Calculated properties

At the PBEsol on HSE06 geometries level, the model's 2 Zn atoms bonded to five O in the amorphous In3GaZn2O8 in a stack of Al2O3 on In3GaZn2O8 (both amorphous) (remark: atoms' shifts narrowly missed their lab check; one small model of the interface) shows an average initial-state binding-energy shift ΔE_B of the Zn 2p level from its mean in the interior of the amorphous In3GaZn2O8 of 0.18 eV, a lower end of the range of initial-state Zn 2p binding energy shifts from the average line inside the amorphous In3GaZn2O8 of -0.01 eV and a highest initial-state contribution to the zinc 2p binding-energy shift relative to the mean line inside the a-In3GaZn2O8 of 0.36 eV.
According to PBEsol + non-self-consistent spin-orbit coupling on rescaled r2SCAN geometries, NbP (I41md, No. 109) (remark: not checked against measurements) has an area-normalized bulk ballistic conductance G_bal/A along [1-10] at room temperature of 0.0645 ×10¹⁵ S/m².
At the transition-state theory on HSE06-D3(BJ)//r2SCAN+rVV10 level, the reaction N-H* + MoO2(acac)2 → N-MoO2(acac)* + Hacac (MoO2(acac)2 = bis(acetylacetonato)dioxomolybdenum) at a full inhibitor layer of acetylacetone (enol) (bound by Hacac + NH2* → C5H7O2* + NH3; 3.4 per nm²), less one molecule per cell, on amorphous Si3N4 film surface with NH2 and NH site densities of 4.3 and 4.3 nm⁻², respectively (A = 1.16 nm², P = 10 Pa) (remark: not checked against measurements; crowded by its periodic images; its edge-sharing tetrahedra may be unusually reactive; one patch of a glass that a learned potential made; the slab has a lower form; with estimated vibrations) shows a log10 of the net rate per site in s⁻¹ at 150 °C, ignoring competing reactions of -16.4, a log10 of the net rate per site in s⁻¹ at 250 °C, ignoring competing reactions of -13.8 and a log10 of the net rate per site in s⁻¹ at 350 °C, ignoring competing reactions of -12.1.
At the r2SCAN-D4//PBE0-D3(BJ) level, the gas-phase reaction MoH2(EtCp)2 → MoH2(EtCp) + EtCp (remark: not checked against measurements; a ground state's spin is unsure) shows a reaction enthalpy Δ_rH at T = 298 K of 461.5 kJ mol⁻¹.
According to scalar-relativistic r2SCAN, an isolated H⁰–W⁰ atom pair (in the lowest electronic state located) has an E_HOMO at R = 0.7 Å of -4.06 eV, an E_HOMO at R = 0.8 Å of -4.04 eV, an E_HOMO at R = 0.9 Å of -4.06 eV, an E_HOMO at R = 1 Å of -4.10 eV, an E_HOMO at R = 1.1 Å of -4.17 eV and an E_HOMO at R = 1.2 Å of -4.25 eV.
At the transition-state theory on optB88-vdW//r2SCAN+rVV10 level, H2 adsorbed on a full inhibitor layer of acetylacetone (enol) (bound by Hacac → C5H7O2* + ½ H2; 3.3 per nm²) on clean Mo(110) (in-plane cell area 1.54 nm²) (remark: r2SCAN+rVV10 missed its lab check on layers' densities and losses) shows a log10 k_des (k_des in s⁻¹) for desorption of the intact molecule at 150 °C of 11.9, a log10 k_des (k_des in s⁻¹) for desorption of the intact molecule at 250 °C of 11.9, a log10 k_des (k_des in s⁻¹) for desorption of the intact molecule at 350 °C of 11.9 and a log10 k_des (k_des in s⁻¹) for desorption of the intact molecule at 450 °C of 11.8.
According to transition-state theory on RPBE//r2SCAN+rVV10, the etch step *Hf + *OH + HF(g) → *Hf-F + H2O(g) (HF turning OH into H2O) on aminated monoclinic HfO2(001) with bridging NH2 at 3.8 per nm² and bridging OH at 3.8 per nm² (1.06 nm² slab cell) (remark: not checked against measurements; the products lie above the transition state; the surface is metastable, as it has a lower form) has a log10(rate/s⁻¹) per free site, from the gas at 1 Torr and 250 °C of 0.6 and a log10(rate/s⁻¹) per free site, from the gas at 1 Torr and 600 °C of 1.1.
At the HSE06 on r2SCAN geometries level, an O atom (bonded to 2 In and 1 Ga; 2.77 Å from the defect) at an O vacancy holding two H (charge 0; as two H on metals; the missing O was bonded to 1 In and 2 Ga; nearest metals Ga at 1.8 Å, In at 2.2 Å, Ga at 2.5 Å, Ga at 2.9 Å and Ga at 3.5 Å) in non-crystalline In-Ga oxide of metal composition In:Ga = 3:1 (remark: such values missed their lab check; a learned potential made the glass) shows an oxygen-17 quadrupolar coupling C_Q of 5.27 MHz.
According to rev-vdW-DF2, an ordered monolayer of the carboxylic acid C12H22O2 (R-COOH → RCOO* + H*, R = undec-10-enyl, H* on a surface anion) on bare Cu2O(111) surface (4.84 molecules/nm², 3 per cell) (remark: this kind of calculation missed its lab check; such changes were mostly too negative; a non-stoichiometric surface may be more stable; not every molecule is bonded to the surface; protons moved, so the layer isn't quite the equation's product; includes a rearrangement of the surface) has a coating-induced vacuum level shift without band bending of -0.75 eV.
At the PBEsol level, polar orthorhombic (Pca21) HfO2 with Ti on 6.25% of the cation sites (clamped to the polar phase's (001) plane at -2% biaxial strain, in its own lowest orientation, one quasi-random Hf30Ti2O64 cell) (remark: not checked against measurements) shows a total energy relative to the ferroelectric orthorhombic (Pca2_1) film of -20.6 meV per formula unit.
According to CCSD(T)//ωB97X-D3(BJ), the gas-phase silylation RhCl(CO)2 + SiH2Cl2 → Rh(SiHCl2)(CO)2 + HCl (remark: not checked against measurements; a lower saddle may exist; its basis overbinds saddles with such heavy atoms, so the barrier is probably too low) has a relative enthalpy ΔH of the singlet TS in step 2 of 2 at 298 K (separated reactants as zero) of -3.0 kJ mol⁻¹.
At the r2SCAN level, an O atom (bonded to 2 In and 2 Zn; 2.81 Å from the defect) at an O vacancy holding one H (charge -1; as H on metal; the missing O was bonded to 2 In and 1 Zn; nearest metals In at 1.8 Å, In at 1.8 Å, Zn at 2.0 Å, Ga at 3.0 Å and Ga at 3.4 Å) in amorphous InGaZnO4 (cooled at 3 K/ps) (remark: not checked against measurements; a learned potential made the glass; metals trap two of the electrons, and in HSE06 such forms are almost never as stable as charge +1; without the cell's charged background, about 0.2 eV higher per unit of positive charge; with the core hole its sign may differ) shows an initial-state O 1s core-level binding energy shift relative to the O average in the defect-free film of 0.57 eV and a ΔE_B(O 1s, initial state) with respect to the same site in the defect-free cell of 0.22 eV.
According to DD-r2SCAN, Hg on Al's site in alpha-Al2O3 (R-3c) (in its lowest form at each charge) (remark: the supercell may bias an open shell's anisotropy; not checked against measurements) has a formation energy shift per percent of tensile biaxial (001) strain, q = +1, at E_F = E_V of -244 meV/% and a strain coefficient of the formation energy for uniaxial stress along [100], tension positive, charge state q = +1, E_F = VBM of -86 meV/%.
At the optB88-vdW//r2SCAN+rVV10 level, the reaction HfCpCl3 → Hf(C5H5)Cl2* + Cl* (HfCpCl3 = trichloro(cyclopentadienyl)hafnium) at a full inhibitor layer of (dimethylamino)trimethylsilane (bound by SiMe3(NMe2) → SiC5H14N* + ½ H2; 1.9 per nm²), less one molecule per cell, on clean Ru(0001) (in-plane cell area 1.57 nm²) (remark: not checked against measurements; an unconfirmed saddle) shows an apparent barrier (transition state vs. separated reactants) of -2.26 eV, an E_TS − E_IS, with the adsorbed state as initial state (IS) of 0.20 eV and a ΔE_TS, inhibited minus uninhibited surface, each at its best site of 0.02 eV.
At the PBEsol level, wurtzite GaN with Nd on 16.7% of the cation sites (stress-free, one quasi-random Ga40Nd8N48 cell) (remark: not checked against measurements) shows a static relative permittivity ε_r normal to c at constant strain of 12.18 and a static dielectric constant along c at fixed strain of 14.10.
According to detailed balance with unit sticking on optB88-vdW//rev-vdW-DF2, Al(CH3)2Br on Al-terminated γ-TiAl(110) (remark: the same calculation in rev-vdW-DF2 missed its lab check on binding energies) has a log10(k_d/s⁻¹) for desorption at 200 °C of 4.4, a log10(k_d/s⁻¹) for desorption at 300 °C of 6.7 and a log10(k_d/s⁻¹) for desorption at 400 °C of 8.3.